Calculated properties

Formula; Space group; Case; Functional; Remark; Result
Al1 Ge1 Ni2 Si2; P2₁; -; SevenNet-l3i5 (machine-learned potential); -; V/N 13.7 A^3/atom
Ga1 Mg1 Pd1; Pnma; (010) slab, 6.3 Å film; r2SCAN+SOC; doubtful: it includes the strain energy of another functional's geometry; surface formation energy 1.17 J/m²
Be1 Ge1 N2; Pna2₁; (100) slab, 10.3 Å film; r2SCAN; -; surface formation energy 2.19 J/m²
Au1 Ba6 Pd2 Rh1; R3; Pt_Rh, 1 in 4; r2SCAN; -; substitutional energy -1.40 eV
F2 O3 Sr2 Ti1; P4/nmm; -; PBEsol; -; lowest q = 0 optical phonon frequency ν_opt (minus sign if imaginary) 51.11 1/cm
Hf2Ni9Al; P4/mmm; neutral Ni vacancy (site 4 of 4), 48-atom cell, from the pure elements; PBEsol; -; ΔE_f 1.78 eV
Pd7 Sb2 Sn1; I4/mmm; neutral Pdᵢ, 30-atom cell; PBEsol; -; average DOS within approximately ±0.4 eV of the Fermi level 0.361 states/eV per atom
O1 V8; P4₂/mnm; -; HSE06; -; V/N 12.2 A^3/atom
SrMoO4; Cmcm; -; HSE06; -; calculated E_g^dir 5.645 eV
La2 Mg4 Pd1 Pt1; Amm2; (010) slab, 8.5 Å film; r2SCAN+D3(BJ)+SOC; -; average DOS within approximately ±0.2 eV of the Fermi level 0.715 states/eV per atom
LaTe2S; -; neutral La vacancy in a sheet, 32-atom cell, from the pure elements; PBEsol; doubtful; ΔE_f 6.84 eV
ordered Rb₂S₀.₅Se₀.₅; R3̄m; Sr_Rb (10-fold site), 1 in 16; r2SCAN; -; "cell length a 5.605 angstrom; cell parameter along the c axis 27.36 angstrom; average bond length at the dopant site (10 nearest neighbors) 3.637 angstrom; relative change in volume per atom 0.271 %"
Mn2Fe3Ni7; F222; -; LDA; -; "average DOS within approximately ±0.4 eV of the Fermi level 1.323 states/eV per atom; spin polarisation of the electronic states near the Fermi level -17.76 %; maximum local spin moment 2.863 μB"
Mg3 S1 Se3 Sn1; Cm; -; optB86b-vdW; -; median of the energy distribution of optical transitions 4.199 eV
Hf3 O8 V1; C2/m; P_O (site 3 of 3), 1 in 32; r2SCAN; -; "total magnetic moment per cell 3 μB; maximum local spin moment 0.866 μB"
Al6 Co5 Ni1; P2/m; (100) slab, 6.0 Å film; r2SCAN; -; E_vac − E_F 4.90 eV
Ag1 As2; P2₁/c; -; HSE06; -; electron effective mass 0.20 m_e
Hf2 O8 Ti1 W1; Imm2; (100) slab, 10.0 Å film; LDA; doubtful: it includes the strain energy of another functional's geometry; surface formation energy 1.50 J/m²
V; Im-3m; Pt substituting for V, 3.12% Pt; r2SCAN; -; average DOS within approximately ±0.4 eV of the Fermi level 1.429 states/eV per atom
Ni1 Pt2 Si4; R3̄m; -; PBEsol; -; "second-order elastic constant C33 366.6 GPa; second-order elastic constant C44 57.71 GPa; Poisson's ratio (Voigt–Reuss–Hill average) 0.385; speed of sound (longitudinal, polycrystalline) 5.119 km/s; aggregate shear-wave velocity V_S 2.216 km/s; elastic Debye temperature θ_D 303.6 K"
Pd6 W1 Zn1; P4/mmm; neutral V_W, 32-atom cell, from the pure elements; r2SCAN; -; ΔE_f 0.87 eV
Bi1 Ge2 Sb3 Te8; Cm; -; SCAN+rVV10; doubtful: it includes the strain energy of another functional's geometry; E_form -0.07 eV per atom
Pt1 Y2 Zn3; Pmm2; neutral V_Zn (next to 2 Pt and 1 Zn), 24-atom cell, from the pure elements; r2SCAN+D3(BJ)-ATM; -; ΔE_f 1.35 eV
Ca2 In3; Fdd2; Zn_In (site 1 of 2), 1 in 18; r2SCAN; -; "cell length a 10.94 angstrom; b-axis length 16.00 angstrom; cell parameter along the c axis 6.411 angstrom; average bond length at the dopant site (10 nearest neighbors) 3.237 angstrom; relative change in volume per atom -0.910 %"
Cd6S5Te; C2; -; PET-MAD-S 1.6 (machine-learned potential); -; E_form -0.77 eV per atom
Ba2 O6 Ru1 Sr1; I4/m; P_O (6-fold site), 1 in 24; PBEsol; not the ground state; substitutional energy 5.26 eV
TiTaWAl; F-43m; Zr substituting for Ti, 1 in 8; r2SCAN; -; average DOS within approximately ±0.4 eV of the Fermi level 0.548 states/eV per atom
O2 Si1; Ibam; Cd_Si (site 2 of 2), 16.7% Cd; r2SCAN; -; "cell length a 4.957 angstrom; b-axis length 10.88 angstrom; cell parameter along the c axis 8.902 angstrom; average bond length at the dopant site (4 nearest neighbors) 2.158 angstrom; relative change in volume per atom 2.838 %"
Ta1 W6; I4/mmm; (100) slab, 4.8 Å film; PBEsol; -; average DOS within approximately ±0.2 eV of the Fermi level 1.100 states/eV per atom
Ta2WMo2; Fmm2; (010) surface, 9.1 Å film; PET-MAD-S 1.6 (machine-learned potential); -; surface formation energy 2.84 J/m²
Cu2CdSiSe4; Pmn21; C substituting for Se (site 2 of 3), 1 in 16; DD-RSH-CAM; doubtful; "calculated max. energy gap near E_F 0.922 eV; total magnetic moment per cell 0.000 μB"
Cu1 Hf1 Pd1; I4mm; (110) slab, 14.3 Å film; HISS; -; calculated energy gap 0.00 eV